DFT results

hybrid DFT (HSE06) gives an As atom (bonded to 2 Al at 2.48 Å and 2 In at 2.62 Å; 2.2 Å into the In0.5Al0.5As from the interface) in a stack of pseudomorphic In0.5Al0.5As on In0.5Ga0.5As(001) (remark: one small model of the interface; the alloy is an ordered stand-in) a ground-state IAO charge of As of -0.30 e.
hybrid DFT (HSE06) predicts that an As atom (bonded to 4 Ga at 2.45 to 2.46 Å; 7.6 Å into the GaAs from the interface) in a stack of Al2O3 film on the Ga-terminated GaAs(001) substrate (remark: one small model of the interface) has a ground-state IAO charge of As of -0.08 e.